Computed values

compound; symmetry; theory; remark; result
hexagonal CrNaTe2; P63mc, #186; r2SCAN meta-GGA; -; "spin polarisation of the current along its most favourable direction 0.00 %; maximum altermagnetic spin splitting 0.00 eV; average altermagnetic spin splitting 0.000 eV; stabilization energy of the best altermagnetic state over the best non-altermagnetic state -0.5 meV per magnetic atom"
Mo2O3; R-3c; r²SCAN+U; not an altermagnet; "spin polarisation of the current along its most favourable direction 0.00 %; maximum altermagnetic spin splitting 0.00 eV; average altermagnetic spin splitting 0.000 eV"
tetragonal Mn2YTmC2; P-4m2, #115; r2SCAN meta-GGA; -; "spin polarisation of the current along its most favourable direction 47 %; maximum altermagnetic spin splitting 1.86 eV; average altermagnetic spin splitting 0.913 eV; stabilization energy of the best altermagnetic state over the best non-altermagnetic state 10.7 meV per magnetic atom"
Mn9C2N4; P42/mnm; r²SCAN+rVV10; -; spin polarisation of the current along its most favourable direction 18 %
YCo; I41/amd; r2SCAN meta-GGA; -; "spin polarisation of the current along its most favourable direction 40 %; maximum altermagnetic spin splitting 0.53 eV; average altermagnetic spin splitting 0.097 eV; stabilization energy of the best altermagnetic state over the best non-altermagnetic state 0.3 meV per magnetic atom"
monoclinic Mo4MgO8; C2, #5; r²SCAN+U; not an altermagnet; "spin polarisation of the current along its most favourable direction 0.00 %; maximum altermagnetic spin splitting 0.00 eV; average altermagnetic spin splitting 0.000 eV"
NiTeO4; P-421m; r²SCAN+U; not an altermagnet; "spin polarisation of the current along its most favourable direction 0.00 %; maximum altermagnetic spin splitting 0.00 eV; average altermagnetic spin splitting 0.000 eV"
tetragonal TaNiO4; I41md, #109; r²SCAN+U; not an altermagnet; "spin polarisation of the current along its most favourable direction 0.00 %; maximum altermagnetic spin splitting 0.00 eV; average altermagnetic spin splitting 0.000 eV"
monoclinic CuCeSe2; P21/c, #14; r2SCAN meta-GGA; not an altermagnet, but too close in energy to one to be ranked; "spin polarisation of the current along its most favourable direction 0.00 %; maximum altermagnetic spin splitting 0.00 eV; average altermagnetic spin splitting 0.000 eV"
tetragonal FeThC; P42/mmc, #131; r2SCAN meta-GGA; -; "spin polarisation of the current along its most favourable direction 0.00 %; maximum altermagnetic spin splitting 0.00 eV; average altermagnetic spin splitting 0.000 eV; stabilization energy of the best altermagnetic state over the best non-altermagnetic state -361.9 meV per magnetic atom"
monoclinic MnK3O3; P21/c, #14; r2SCAN meta-GGA; -; "spin polarisation of the current along its most favourable direction 0.00 %; maximum altermagnetic spin splitting 0.00 eV; average altermagnetic spin splitting 0.000 eV; stabilization energy of the best altermagnetic state over the best non-altermagnetic state -33.9 meV per magnetic atom"
tetragonal MoV5O12; I41md, #109; r²SCAN+U; not an altermagnet; "spin polarisation of the current along its most favourable direction 0.00 %; maximum altermagnetic spin splitting 0.00 eV; average altermagnetic spin splitting 0.000 eV"
orthorhombic MgCu3O4; Pmm2, #25; r²SCAN+U; not an altermagnet; "spin polarisation of the current along its most favourable direction 0.00 %; maximum altermagnetic spin splitting 0.00 eV; average altermagnetic spin splitting 0.000 eV"
orthorhombic Co2SiO4; Fddd, #70; r2SCAN meta-GGA; not an altermagnet; "spin polarisation of the current along its most favourable direction 0.00 %; maximum altermagnetic spin splitting 0.00 eV; average altermagnetic spin splitting 0.000 eV"
tetragonal Al2Fe3; I41/amd, #141; r2SCAN meta-GGA; -; "spin polarisation of the current along its most favourable direction 16 %; maximum altermagnetic spin splitting 0.55 eV; average altermagnetic spin splitting 0.062 eV; stabilization energy of the best altermagnetic state over the best non-altermagnetic state 0.6 meV per magnetic atom"
tetragonal CoTh; I41/amd, #141; r2SCAN meta-GGA; not an altermagnet; "spin polarisation of the current along its most favourable direction 0.00 %; maximum altermagnetic spin splitting 0.00 eV; average altermagnetic spin splitting 0.000 eV"
tetragonal Ti2MnO6; I41md, #109; r²SCAN+U; not an altermagnet; "spin polarisation of the current along its most favourable direction 0.00 %; maximum altermagnetic spin splitting 0.00 eV; average altermagnetic spin splitting 0.000 eV"
beta-MoFeO4; C2/m, #12; r²SCAN+U; not an altermagnet; "spin polarisation of the current along its most favourable direction 0.00 %; maximum altermagnetic spin splitting 0.00 eV; average altermagnetic spin splitting 0.000 eV"
tetragonal FeSr2LiN2; P42/mmc, #131; r2SCAN meta-GGA; not an altermagnet; "spin polarisation of the current along its most favourable direction 0.00 %; maximum altermagnetic spin splitting 0.00 eV; average altermagnetic spin splitting 0.000 eV"
tetragonal Fe4Sm2Ba2O11; P4/mmm, #123; r2SCAN meta-GGA; -; "spin polarisation of the current along its most favourable direction 0.00 %; maximum altermagnetic spin splitting 0.00 eV; average altermagnetic spin splitting 0.000 eV; stabilization energy of the best altermagnetic state over the best non-altermagnetic state -162.9 meV per magnetic atom"
Cr2(OH)3Cl3; Fdd2; r²SCAN+U; not an altermagnet, but too close in energy to one to be ranked; "spin polarisation of the current along its most favourable direction 0.00 %; maximum altermagnetic spin splitting 0.00 eV; average altermagnetic spin splitting 0.000 eV"
orthorhombic TiMn2Se4; Cmmm, #65; r2SCAN meta-GGA; not an altermagnet, but too close in energy to one to be ranked; "spin polarisation of the current along its most favourable direction 0.00 %; maximum altermagnetic spin splitting 0.00 eV; average altermagnetic spin splitting 0.000 eV"
monoclinic NiCuO2; C2/m, #12; r²SCAN+U; -; "spin polarisation of the current along its most favourable direction 3 %; maximum altermagnetic spin splitting 0.07 eV; average altermagnetic spin splitting 0.024 eV; stabilization energy of the best altermagnetic state over the best non-altermagnetic state 1.9 meV per magnetic atom"
pyrochlore FeF3; -; r²SCAN+U; -; "spin polarisation of the current along its most favourable direction 0.00 %; maximum altermagnetic spin splitting 0.00 eV; average altermagnetic spin splitting 0.000 eV; stabilization energy of the best altermagnetic state over the best non-altermagnetic state 0.0 meV per magnetic atom"
monoclinic CrMn2S3; C2/c, #15; r2SCAN meta-GGA; -; "spin polarisation of the current along its most favourable direction 9 %; maximum altermagnetic spin splitting 0.68 eV; average altermagnetic spin splitting 0.226 eV; stabilization energy of the best altermagnetic state over the best non-altermagnetic state 12.4 meV per magnetic atom"
monoclinic RuHfCa2O6; Cc, #9; r2SCAN meta-GGA; not an altermagnet; "spin polarisation of the current along its most favourable direction 0.00 %; maximum altermagnetic spin splitting 0.00 eV; average altermagnetic spin splitting 0.000 eV"
tetragonal AlFe2B2; I41/amd, #141; r2SCAN meta-GGA; not an altermagnet; "spin polarisation of the current along its most favourable direction 0.00 %; maximum altermagnetic spin splitting 0.00 eV; average altermagnetic spin splitting 0.000 eV"
NbVCo; Imma; r2SCAN meta-GGA; -; "spin polarisation of the current along its most favourable direction 7 %; maximum altermagnetic spin splitting 0.45 eV; average altermagnetic spin splitting 0.062 eV; stabilization energy of the best altermagnetic state over the best non-altermagnetic state 2.8 meV per magnetic atom"
Ti2O3; Pbcn; r²SCAN+U; not an altermagnet; "spin polarisation of the current along its most favourable direction 0.00 %; maximum altermagnetic spin splitting 0.00 eV; average altermagnetic spin splitting 0.000 eV"
monoclinic MoMn2N3; Cm, #8; r2SCAN meta-GGA; not an altermagnet; "spin polarisation of the current along its most favourable direction 0.00 %; maximum altermagnetic spin splitting 0.00 eV; average altermagnetic spin splitting 0.000 eV"
MnInO(AsO4); C2/c; r2SCAN meta-GGA; not an altermagnet; "spin polarisation of the current along its most favourable direction 0.00 %; maximum altermagnetic spin splitting 0.00 eV; average altermagnetic spin splitting 0.000 eV"
orthorhombic CrDyGeO5; Pbam, #55; r²SCAN+U; -; "spin polarisation of the current along its most favourable direction 0.00 %; maximum altermagnetic spin splitting 0.00 eV; average altermagnetic spin splitting 0.000 eV; stabilization energy of the best altermagnetic state over the best non-altermagnetic state -33.1 meV per magnetic atom"